B2NP [R3m], (11-20) facet, 7.2 Å film by GGA-PBE (remark: doubtful: it includes the strain energy of another functional's geometry) → surface energy σ 0.55 J m-2
CrTiC2 [R-3m], (11-20) facet, 4.4 Å film by optB86b-vdW (remark: doubtful: it includes the strain energy of another functional's geometry) → surface energy σ 3.31 J m-2
Na4H3F [P4/mmm], (110) facet, 11.8 Å film by GGA-PBEsol → surface energy σ 0.24 J m-2
GaInNAs [P3m1], (11-20) facet, 7.4 Å film by PBE+D3 (remark: doubtful: it includes the strain energy of another functional's geometry) → surface energy σ 0.08 J m-2
Ti2CN [P4/mmm], (110) facet, 6.4 Å film by LDA (remark: doubtful: it includes the strain energy of another functional's geometry) → surface energy σ 1.86 J m-2
orthorhombic GaLiS2, (100) facet, 13.1 Å film by GGA-PBEsol → surface energy σ 0.55 J m-2
Bi4GaIn3 [I-42m], (001) facet, 4.9 Å film by optB88-vdW (remark: doubtful: it includes the strain energy of another functional's geometry) → surface energy σ 0.30 J m-2
VNbAsP [Imm2], (100) facet, 5.0 Å film by GGA-PBE → surface energy σ 2.24 J m-2
Na2PS3 [C2/m], (110) facet, 5.6 Å film by PET-MAD-S 1.6 (machine-learned potential) → surface energy σ 0.21 J m-2
antifluorite Li2O, (111) facet, 10.7 Å film by revPBE (remark: doubtful: it includes the strain energy of another functional's geometry) → surface energy σ 0.42 J m-2
CuYAs2 [P4/nmm], (100) facet, 7.7 Å film by GGA-PBEsol → surface energy σ 1.27 J m-2
CoSr2H6 [Fm-3m], (111) facet, 4.3 Å film by GGA-PBEsol (remark: doubtful: it includes the strain energy of another functional's geometry) → surface energy σ 0.59 J m-2